Relaxed structures from a DFT study of Si on C's site next to Ti on Si's site in SiC (P63mc); 4H polytype

They can include metastable forms, forms that only their symmetry keeps from distorting, and reference structures, such as a clean host or a free molecule. Many lattices were held, and may come from another functional. Learned potentials proposed many of the starting structures, and made any amorphous part.

A supercell with the defect (47 C, 48 Si and 1 Ti atoms), relaxed in r2SCAN:
96
Lattice="9.2337 5.3311 0 -9.2337 5.3311 0 0 5.3311 10.0772" pbc="T T T"
Si 1.578 2.673 0.001
Si 4.618 2.666 0.001
Si 6.142 5.291 0
Si -3.102 5.365 0.001
Si 0.026 5.367 0.001
Si 1.538 7.998 0.002
Si 4.578 8.004 0.001
Si 0.014 10.624 0
Si -1.536 2.666 1.614
C 1.613 2.667 1.888
C -6.153 5.328 1.887
C 3.076 5.329 1.886
C 6.121 5.263 1.893
C -3.115 5.396 1.894
C 0.04 5.399 1.894
C -4.616 7.995 1.891
C -1.539 8 1.893
C 1.538 7.996 1.892
C 4.544 7.998 1.887
C 0.035 10.595 1.894
Si -4.62 4.442 2.517
Si 1.544 4.443 2.517
Si 4.593 4.414 2.518
Si 5.997 7.016 2.55
Si -6.121 7.1 2.516
Si -3.087 7.143 2.526
Si 0.011 7.145 2.526
Si 3.046 7.1 2.516
Si 1.564 9.745 2.519
Si -1.538 9.767 2.527
Si 0.161 1.686 2.552
Si -1.536 4.627 2.554
C 1.542 4.437 4.409
C -1.537 4.475 4.436
C -6.15 7.1 4.409
C -3.075 7.118 4.433
C 0 7.119 4.432
C 3.076 7.099 4.408
C 6.13 7.098 4.429
C -4.623 9.768 4.415
C -1.537 9.775 4.434
C 1.548 9.768 4.415
C 4.617 9.768 4.409
C 0.03 12.428 4.43
Si -3.09 5.333 5.034
Si 0.014 5.334 5.034
Si 3.076 5.329 5.037
Si -7.682 7.995 5.042
Si -4.627 7.994 5.031
Si 1.552 7.994 5.03
Si 4.606 7.994 5.041
Si 7.696 7.999 4.997
Si -3.088 10.666 5.035
Si 0.012 10.666 5.035
Si 3.082 10.66 5.037
Si -1.538 8.001 5.066
C 0.027 5.314 6.908
C -4.647 7.989 6.907
C 1.57 7.989 6.907
C 4.612 7.998 6.921
C 6.129 10.644 6.907
C -6.156 10.663 6.926
C -3.086 10.688 6.909
C 0.008 10.689 6.908
C 3.078 10.663 6.926
C -1.539 13.329 6.904
C 1.544 13.331 6.922
C -1.539 7.996 7.021
Si -1.54 6.099 7.517
Si -3.183 8.946 7.521
Si 0.106 8.946 7.522
Si 1.543 6.22 7.56
Si -6.173 8.892 7.564
Si 3.094 8.892 7.564
Si 6.15 8.868 7.554
Si -4.629 11.566 7.561
Si -1.539 11.559 7.551
Si 1.55 11.567 7.561
Si 4.611 11.551 7.56
Si 0.004 14.2 7.554
Ti -1.539 7.996 9.337
C -1.539 6.007 9.382
C 6.144 8.854 9.447
C -3.259 8.992 9.387
C 0.183 8.993 9.387
C -1.539 11.549 9.448
C 0.01 14.187 9.447
C 1.532 6.225 9.453
C -6.187 8.893 9.453
C 3.109 8.893 9.452
C -4.638 11.576 9.45
C 1.56 11.579 9.45
C 4.622 11.555 9.453
Si -6.158 10.664 10.074
Si 3.081 10.664 10.073
Si -1.538 13.326 10.073

A supercell with the defect (47 C, 48 Si and 1 Ti atoms), relaxed in HSE06:
96
Lattice="9.2337 5.3311 0 -9.2337 5.3311 0 0 5.3311 10.0772" pbc="T T T"
Si 1.578 2.673 0.001
Si 4.618 2.666 0.001
Si 6.141 5.292 0.001
Si -3.101 5.365 0.001
Si 0.025 5.367 0.001
Si 1.538 7.998 0.002
Si 4.578 8.004 0.001
Si 0.014 10.625 0.001
Si -1.536 2.666 1.61
C 1.614 2.667 1.889
C -6.153 5.328 1.888
C 3.075 5.328 1.887
C 6.12 5.262 1.894
C -3.115 5.397 1.895
C 0.04 5.4 1.895
C -4.616 7.995 1.892
C -1.539 8 1.894
C 1.538 7.996 1.892
C 4.543 7.998 1.888
C 0.035 10.595 1.895
Si -4.619 4.442 2.518
Si 1.544 4.442 2.517
Si 4.593 4.414 2.519
Si -6.12 7.1 2.516
Si -3.086 7.144 2.526
Si 0.011 7.146 2.527
Si 3.046 7.099 2.516
Si 1.565 9.745 2.519
Si -1.538 9.768 2.528
Si 0.163 1.685 2.552
Si -1.537 4.629 2.554
Si 5.995 7.015 2.55
C 1.542 4.437 4.409
C -1.537 4.474 4.436
C -6.15 7.099 4.409
C -3.074 7.118 4.433
C 0 7.119 4.433
C 3.076 7.099 4.408
C 6.13 7.099 4.429
C -4.623 9.767 4.415
C -1.537 9.774 4.435
C 1.548 9.768 4.415
C 4.617 9.768 4.409
C 0.03 12.429 4.43
Si -3.09 5.333 5.033
Si 0.014 5.333 5.033
Si 3.076 5.329 5.037
Si -7.682 7.995 5.042
Si -4.628 7.994 5.03
Si 1.553 7.994 5.029
Si 4.606 7.994 5.041
Si 7.696 7.999 4.996
Si -3.088 10.667 5.034
Si 0.012 10.666 5.034
Si 3.082 10.66 5.037
Si -1.538 8.001 5.067
C 0.027 5.314 6.908
C -4.647 7.989 6.907
C 1.57 7.989 6.906
C 4.612 7.999 6.922
C 6.128 10.644 6.907
C -6.156 10.663 6.926
C -3.086 10.689 6.908
C 0.008 10.689 6.908
C 3.078 10.663 6.927
C -1.539 13.329 6.904
C 1.544 13.331 6.923
C -1.539 7.996 7.024
Si -1.54 6.098 7.515
Si -3.184 8.946 7.52
Si 0.107 8.947 7.52
Si 1.544 6.22 7.56
Si -6.173 8.892 7.564
Si 3.094 8.891 7.564
Si 6.15 8.869 7.554
Si -4.629 11.566 7.561
Si -1.539 11.559 7.551
Si 1.55 11.567 7.561
Si 4.611 11.551 7.561
Si 0.004 14.2 7.554
Ti -1.539 7.996 9.332
C -1.539 6.013 9.382
C 6.144 8.855 9.447
C -3.255 8.99 9.387
C 0.178 8.991 9.386
C -1.539 11.55 9.449
C 0.01 14.188 9.447
C 1.533 6.225 9.454
C -6.186 8.893 9.453
C 3.108 8.893 9.452
C -4.637 11.576 9.45
C 1.559 11.578 9.45
C 4.621 11.555 9.453
Si -6.157 10.664 10.074
Si 3.08 10.664 10.073
Si -1.538 13.327 10.073

A supercell with the defect (47 C, 48 Si and 1 Ti atoms), relaxed in PBEsol:
96
Lattice="9.2337 5.3311 0 -9.2337 5.3311 0 0 5.3311 10.0772" pbc="T T T"
Si 1.576 2.67 0.004
Si 6.14 5.294 0.004
Si -3.099 5.365 0.004
Si 0.023 5.367 0.005
Si -4.616 7.997 0.004
Si 1.538 7.998 0.004
Si 4.58 8.001 0.003
Si 0.015 10.627 0.004
Si -1.536 2.666 1.563
C 1.61 2.668 1.89
C -6.153 5.328 1.888
C 3.076 5.329 1.887
C 6.123 5.264 1.896
C -3.115 5.394 1.897
C 0.039 5.397 1.897
C -4.616 7.994 1.893
C -1.539 8 1.894
C 1.538 7.996 1.894
C 4.547 7.999 1.888
C 0.032 10.597 1.896
Si -4.619 4.441 2.518
Si 1.544 4.443 2.518
Si 4.592 4.415 2.52
Si -6.122 7.099 2.517
Si -3.085 7.143 2.528
Si 0.009 7.145 2.528
Si 3.048 7.099 2.516
Si 1.564 9.747 2.521
Si -1.538 9.768 2.529
Si 0.153 1.691 2.552
Si -1.536 4.617 2.555
Si 6.006 7.021 2.55
C 1.544 4.437 4.409
C -1.537 4.472 4.437
C -6.152 7.099 4.409
C -3.074 7.118 4.434
C -0.001 7.118 4.434
C 3.078 7.099 4.407
C 6.134 7.102 4.429
C -4.622 9.768 4.415
C -1.537 9.774 4.435
C 1.547 9.768 4.415
C 4.616 9.768 4.408
C 0.027 12.431 4.43
Si -3.091 5.333 5.032
Si 0.015 5.333 5.033
Si 3.077 5.329 5.038
Si -7.682 7.996 5.042
Si -4.628 7.994 5.029
Si 1.553 7.994 5.029
Si 4.607 7.995 5.042
Si 7.697 8 4.998
Si -3.087 10.668 5.033
Si 0.011 10.667 5.033
Si 3.081 10.66 5.039
Si -1.538 8 5.07
C 0.03 5.313 6.907
C -4.649 7.987 6.907
C 1.572 7.987 6.906
C 4.612 7.999 6.922
C 6.125 10.643 6.906
C -6.155 10.662 6.927
C -3.085 10.692 6.908
C 0.007 10.692 6.908
C 3.077 10.663 6.928
C -1.539 13.33 6.906
C 1.543 13.331 6.923
C -1.539 7.996 7.024
Si -1.54 6.092 7.514
Si -3.189 8.949 7.519
Si 0.112 8.95 7.52
Si 1.544 6.22 7.562
Si -6.173 8.892 7.566
Si 3.094 8.891 7.566
Si 6.15 8.869 7.556
Si -4.629 11.566 7.563
Si -1.54 11.561 7.553
Si 1.549 11.567 7.563
Si 4.61 11.55 7.563
Si 0.004 14.201 7.557
Ti -1.539 7.996 9.283
C -1.54 6.011 9.383
C 6.144 8.856 9.448
C -3.254 8.989 9.389
C 0.178 8.991 9.389
C 0.01 14.189 9.449
C 1.534 6.224 9.455
C -6.184 8.892 9.454
C 3.107 8.891 9.453
C -4.636 11.574 9.452
C -1.539 11.551 9.451
C 1.559 11.578 9.452
C 4.621 11.553 9.455
Si -6.156 10.663 10.075
Si 3.079 10.663 10.074
Si -1.538 13.328 10.075

A supercell with the defect (47 C, 48 Si and 1 Ti atoms), relaxed in RPBE:
96
Lattice="9.2337 5.3311 0 -9.2337 5.3311 0 0 5.3311 10.0772" pbc="T T T"
Si 1.578 2.671 0.003
Si 6.14 5.292 0.003
Si -3.1 5.366 0.003
Si 0.024 5.368 0.004
Si -4.616 7.997 0.003
Si 1.538 7.998 0.004
Si 4.579 8.002 0.003
Si 0.015 10.625 0.003
Si -1.536 2.667 1.584
C 1.611 2.668 1.89
C -6.153 5.328 1.888
C 3.076 5.329 1.887
C 6.123 5.264 1.895
C -3.115 5.394 1.896
C 0.04 5.397 1.896
C -4.616 7.995 1.893
C -1.539 8 1.894
C 1.538 7.996 1.894
C 4.546 7.999 1.888
C 0.032 10.596 1.896
Si -4.619 4.441 2.518
Si 1.544 4.442 2.518
Si 4.592 4.415 2.52
Si -6.122 7.099 2.518
Si -3.085 7.143 2.528
Si 0.009 7.145 2.528
Si 3.048 7.099 2.517
Si 1.564 9.747 2.521
Si -1.538 9.768 2.529
Si 0.155 1.69 2.552
Si -1.536 4.621 2.555
Si 6.003 7.02 2.55
C 1.543 4.437 4.409
C -1.537 4.473 4.437
C -6.151 7.099 4.409
C -3.074 7.118 4.433
C -0.001 7.119 4.433
C 3.078 7.098 4.407
C 6.133 7.101 4.429
C -4.622 9.768 4.415
C -1.537 9.774 4.434
C 1.548 9.768 4.415
C 4.616 9.768 4.408
C 0.028 12.431 4.43
Si -3.091 5.333 5.032
Si 0.015 5.334 5.032
Si 3.076 5.329 5.038
Si -7.682 7.996 5.042
Si -4.628 7.994 5.029
Si 1.553 7.994 5.029
Si 4.607 7.995 5.041
Si 7.697 7.999 4.996
Si -3.087 10.668 5.033
Si 0.011 10.667 5.033
Si 3.082 10.66 5.038
Si -1.538 8.001 5.068
C 0.03 5.313 6.907
C -4.649 7.987 6.906
C 1.572 7.987 6.906
C 4.612 7.998 6.922
C 6.125 10.643 6.906
C -6.155 10.662 6.927
C -3.085 10.692 6.908
C 0.007 10.692 6.907
C 3.077 10.663 6.928
C -1.539 13.33 6.904
C 1.543 13.331 6.923
C -1.539 7.996 7.019
Si -1.54 6.094 7.513
Si -3.187 8.948 7.518
Si 0.11 8.949 7.518
Si 1.544 6.22 7.562
Si -6.173 8.891 7.566
Si 3.094 8.891 7.566
Si 6.15 8.869 7.555
Si -4.629 11.566 7.562
Si -1.539 11.561 7.553
Si 1.549 11.567 7.563
Si 4.61 11.55 7.562
Si 0.003 14.201 7.556
Ti -1.539 7.996 9.305
C -1.539 6.005 9.383
C 6.144 8.854 9.448
C -3.259 8.992 9.389
C 0.183 8.994 9.388
C -1.539 11.55 9.45
C 0.01 14.187 9.448
C 1.533 6.224 9.455
C -6.186 8.893 9.454
C 3.108 8.892 9.453
C -4.637 11.575 9.451
C 1.56 11.579 9.451
C 4.622 11.554 9.454
Si -6.157 10.664 10.075
Si 3.08 10.663 10.074
Si -1.538 13.327 10.074
